Calculated properties

amorphous InGaZnO4 of low density (5.53 g/cm³)
functional: r2SCAN
remark: a learned potential made the glass
mean coordination number of O: 3.43